First-principles data

* fcc Ti, (111) surface, 4.7-Å-thick slab: LDA DOS within ~0.2 eV of EF 2.138 states/eV per atom
* Ce1 Fe1 Si1 in P4/nmm, (100) surface, 6.0-Å-thick slab: PBEsol (remark: doubtful: the average over energy may be far from the value at the Fermi level itself, and can even change the other way) DOS within ~0.2 eV of EF 1.169 states/eV per atom
* Al2 Cu1 Ni1 Pt1 in P3m1, (11-20) surface, 6.1-Å-thick slab: PBEsol DOS within ~0.2 eV of EF 0.455 states/eV per atom
* C1 Cs2 Ge1 S1 in P-6m2, (11-20) surface, 7.1-Å-thick slab: PBE DOS within ~0.2 eV of EF 0.890 states/eV per atom